* dissociation of adsorbed SiF3N(CH3)2 into adsorbed N(CH3)2 and SiF3 on the Si-terminated (112) surface of tetragonal WSi2: r2SCAN+rVV10//rev-vdW-DF2 (remark: not checked against measurements) reaction energy relative to isolated adsorbed species, without coadsorbate interactions -0.61 eV
* surface reaction Al(C2H5)Cl_ads → AlCl_ads + C2H5_ads at the Al/Rh-terminated (110) surface of RhAl: r2SCAN+rVV10//rev-vdW-DF2 (remark: this method puts whole depositions too far uphill) reaction energy relative to isolated adsorbed species, without coadsorbate interactions 0.07 eV
* amorphous Si3N4 with 4.3 NH2 and 4.3 NH per nm², reaction Mo(PhEt)2 → Mo(PhEt)* + PhEt (Mo(PhEt)2 = bis(ethylbenzene)molybdenum), 1.16 nm² cell: HSE06-D3(BJ)//r2SCAN+rVV10 (remark: not checked against measurements; a structure isn't fully relaxed; its edge-sharing tetrahedra may be unusually reactive; one patch of a glass that a learned potential made; the slab has a lower form) net reaction energy with reactants and products at infinite separation 0.86 eV
* MoO(OH)Br2(ads) → MoOBr2(ads) + OH(ads) on Mo(111): rev-vdW-DF2 (remark: this method puts whole depositions too far uphill) reaction energy relative to isolated adsorbed species, without coadsorbate interactions -0.27 eV
* the reaction CHNH* → CNH* + H* on Si-terminated TaSi2(10-12): r2SCAN+rVV10//rev-vdW-DF2 (remark: not checked against measurements) reaction energy relative to isolated adsorbed species, without coadsorbate interactions 0.03 eV
* reaction H2* → 2 H* on Si-terminated CoSi2(111) precovered with 2.0 Co(Cp) per nm², lateral cell area: 1.49 nm²: optB88-vdW//rev-vdW-DF2 (remark: not checked against measurements) reaction energy relative to isolated adsorbed species, without coadsorbate interactions -0.25 eV
* surface reaction CH3O_ads → CH3_ads + O_ads on IrAl(110), Al/Ir termination: rev-vdW-DF2 (remark: not checked against measurements) reaction energy relative to isolated adsorbed species, without coadsorbate interactions -0.27 eV
* Si(100)-(2×1), with one H on each dimer atom, etch step (*Si)2(*SiH)SiCl + Cl(g) → Si-Cl-Si, with the radical bridging the two atoms whose bond has parted (Cl• breaking the Si-Si dimer bond), 1.18 nm² cell: HSE06-D3(BJ)//r2SCAN+rVV10 (remark: not checked against measurements; its electronic state is in doubt; without the halogen atom's spin-orbit coupling) energy of the product relative to the separated reactants -1.54 eV
* amorphous SiO2 with 4.1 OH per 100 Å² of surface, reaction [C6H4N3]* + Ru(EtCp)2 → EtCp* + [C6H4N3]Ru(EtCp) (Ru(EtCp)2 = bis(ethylcyclopentadienyl)ruthenium) at a full inhibitor layer of benzotriazole (bound by benzotriazole + OH* → C6H4N3* + H2O; 2.1 per nm²), less one molecule per cell,, slab cell with a surface area of 1.45 nm²: HSE06-D3(BJ)//r2SCAN+rVV10 (remark: not checked against measurements; one patch of a glass that a learned potential made; the reference layer relaxed to a lower form; the separated products may be too high; the slab has a lower form) net reaction energy with reactants and products at infinite separation 2.77 eV
* carbon-depositing step CHC* → CH* + C* on mixed nickel/silicon-terminated NiSi(111): rev-vdW-DF2 (remark: not checked against measurements; the surface itself rearranges) reaction energy relative to isolated adsorbed species, without coadsorbate interactions -0.10 eV
* a-Zr2Al2O7, reaction Al-O + HF → Al-F + H-O of one molecule with one Al-O bond, mean of representative bonds, n = 3: rev-vdW-DF2 on r2SCAN+rVV10 geometries (remark: the same calculation in r2SCAN+rVV10 missed its lab check on reaction energies; a learned potential made the glass; the search is unsure in glasses with a metal; many such bonds gave no path; at some sites the attacked bond doesn't fully break; at some sites it includes a lasting rearrangement of the glass) ΔE_rxn (vs. free molecule + empty glass, negative = favourable) -0.11 eV
* conversion of adsorbed CH2CC and adsorbed oxygen into adsorbed CHCC and adsorbed OH on Ru(10-15): optB88-vdW//rev-vdW-DF2 (remark: not checked against measurements) reaction energy relative to isolated adsorbed species, without coadsorbate interactions 0.59 eV